Simulation summary

A Ga atom (bonded to 4 O at 1.81 to 1.90 Å) in In-Ga-O in the amorphous phase (In:Ga at. ratio 1:1) (pristine, quenched model 5) was studied in r2SCAN meta-GGA (remark: such values missed their lab check; a learned potential made the glass; the sign means little, as η is near 1), where its ⁷¹Ga quadrupole coupling C_Q (eQV_zz/h) equals -13.2 MHz and its EFG asymmetry parameter η equals 0.97.

Within ωB97M-V//ωB97X-D3(BJ), the gas-phase formation of Ga(CH3O)3 and CH4 from Ga(CH3O)2(CH3) and CH3OH by protonolysis is found to have an Eckart-barrier tunneling enhancement factor at the highest saddle point at 100 °C of 4.9, an Eckart-barrier tunneling enhancement factor at the highest saddle point at 200 °C of 2.5, an Eckart-barrier tunneling enhancement factor at the highest saddle point at 300 °C of 1.8 and an Eckart-barrier tunneling enhancement factor at the highest saddle point at 400 °C of 1.5.

The etch step (*N)(*O)2SiF + HF(g) + NH3(g) → (*N)(*O)SiF2 + *OH + NH3(g) (HF breaking the Si-O back bond, with NH3 as the proton's relay) on Si2N2O (amorphous, surface groups per nm²: 1.7 NH2, 3.4 OH, 3.4 NH) (reacting Si with initial Si–F 1.59 Å, Si–O 1.62 and 1.62 Å and Si–N 1.70 Å, 1.62 Å bond cleaved, 1.18 nm² supercell) was studied in r2SCAN+rVV10 (remark: a proton is already shared or passed in the adsorbed state; one patch of a glass that a learned potential made; one site of one small amorphous model; the saddle covers only a later part of the step; the surface is metastable, as it has a lower form), where its ZPE(TS) − ZPE(adsorbed reactant) equals -0.02 eV.

Within r2SCAN+rVV10, interstitial Mo in rhombohedral Bi2Te3 (R-3m) is found to have a Mo–Te nearest-neighbour bond length for charge +3 of 2.85 Å.

Within HSE06 on r2SCAN geometries, an O atom (bonded to 3 In; to 3 In and 1 Ga without the defect; 2.35 Å from the defect) at an O vacancy (charge +2; the missing O was bonded to 2 In and 1 Ga; nearest metals Ga at 2.0 Å, In at 2.2 Å, In at 2.6 Å, In at 3.0 Å and Ga at 3.4 Å) in amorphous In-Ga oxide (In:Ga = 2:1) (remark: such values missed their lab check; a learned potential made the glass) is found to have a ¹⁷O quadrupolar coupling constant C_Q of 2.74 MHz.

Within HSE06 hybrid DFT, K on Sc's site in ScAl7N8 (Cm) (an ordered alloy, with the pure elements as reservoirs) (remark: a hybrid suits this metal reservoir poorly; not checked against measurements) is found to have a charge-state -2 formation energy (E_F at the VB maximum) of 14.30 eV.

Within rev-vdW-DF2, the band of the bend of OH bonded to Ga (the higher in wavenumber of 2 such; one mode per cell) at the reacting site before the step O-GaMe2* + H2O → O-GaMe(OH)* + CH4 (earlier: GaMe3 binds at O-H and loses Me as CH4) on amorphous InGaZnO4 with 6.9 OH per nm² (1.2 nm² cell) (remark: such values missed their lab check in r2SCAN+rVV10; one small patch, and a learned potential made the glass) is found to have a harmonic frequency ω of 879 cm⁻¹.

An H atom (neighbours Ga at 1.62 Å (which has 3 O), In at 1.98 Å (5 O); nearest O at 2.77 and 2.77 Å) at an O vacancy holding one H (charge +1; as H on metal; the missing O was bonded to 1 In and 2 Ga; nearest metals Ga at 1.8 Å, In at 1.9 Å, Ga at 2.8 Å, Ga at 3.3 Å and Ga at 3.4 Å) in amorphous 2:3:1 indium-gallium-zinc oxide was studied in HSE06 on r2SCAN geometries (remark: such values missed their lab check, which had only other elements; a learned potential made the glass), where its ²H quadrupole coupling constant C_Q equals 0.079 MHz and its EFG asymmetry parameter η equals 0.21.

a threefold-coordinated Si atom (C_3≡Si•) near the interface of SiO2 on polar 4H-SiC faces (0.8 Å into the 4H-SiC from interface 1, the Si face, (0001), of 4H-SiC against SiO2, total charge 0, reaction: Si• + HF → Si-F + H) was studied in HISS (remark: one path at one site in one model; not checked against measurements), where its reaction energy at infinite separation of reactants and products equals -0.07 eV.

Within HSE06 hybrid DFT, vanadium substituting for Si paired with antisite Si on the C sublattice in 4H-SiC (4H polytype, charge 0, spin 1/2, on the quasi-cubic site of C and the quasi-cubic site of Si, about C1 symmetry, nucleus: V with 4 C at 1.90 to 2.40 Å and 2 Si at 2.28 to 2.61 Å, part of the defect and with the most spin) (remark: transition-metal guests' couplings missed their lab check; the orbital term is left out, and may be large) is found to have a ⁵¹V principal hyperfine parameter A_ii closest to zero of 25.1 MHz, a middle ⁵¹V HFC tensor eigenvalue (sorted by absolute value) of 31.0 MHz, a largest-magnitude principal value of the ⁵¹V hyperfine tensor of -225 MHz and a core-electron contribution to the ⁵¹V Fermi contact coupling of -232 MHz.

Within rev-vdW-DF2, the surface step N2H4* + Br* → NH2NH* + HBr* on an Mo(321) slab carrying 6.3 preadsorbed Br atoms per nm² (supercell area of 1.11 nm²) (remark: the layer rearranges into a higher form than its reference, and a lower one may exist) is found to have a N-H bond length in the transition state (breaking bond) of 1.65 Å, a H-Br bond length in the transition state (forming bond) of 1.56 Å, an absolute value of the transition-state imaginary frequency, frozen slab of 348 cm⁻¹, a total net Bader charge of the adsorbed species in the TS geometry of -0.48 e and a zero-point vibrational energy correction to the forward reaction barrier of -0.21 eV.

The reaction SiCl3* + H* → SiCl2* + HCl(g) (elimination from an adsorbed fragment; the group's Cl leaves with the other site's H) at two bonded surface atoms (Ge-SiCl3 and Ge-H) on otherwise H-terminated Ge(110) (1.36 nm² supercell) was studied in r2SCAN+rVV10, where its R(Cl-H) in the transition-state geometry, new bond equals 1.47 Å, its d(Si–Cl) at the TS (bond cleaved) equals 2.79 Å, its d(Ge–H) at the TS (bond cleaved) equals 1.91 Å and its lower bound on the imaginary mode frequency at the first-order saddle point equals 281 cm⁻¹.